Crystal; Symmetry; Functional; Result; measured
IrBiLaO6; P3, trigonal; r2SCAN; "density ρ 8.91 g/cm³; cohesive energy per atom 5.11 eV per atom"; -
Mg2Cu3Al; R-3m; r2SCAN; "density ρ 5.02 g/cm³; decomposition energy (negative if stable) -29 meV/atom; cohesive energy per atom 3.35 eV per atom; N(EF) 0.27 per eV per atom"; -
CsGeI3; R3m; r²SCAN+rVV10; "density ρ 4.63 g/cm³; decomposition energy (negative if stable) -14 meV/atom; cohesive energy per atom 2.77 eV per atom"; -
CoKO2; P3_221, trigonal; r²SCAN+U; "density ρ 3.49 g/cm³; decomposition energy (negative if stable) 37 meV/atom"; CoKO2 (tetragonal, P4/nmm): density = 3.65 g/cm³ (powder, directly measured, not X-ray density)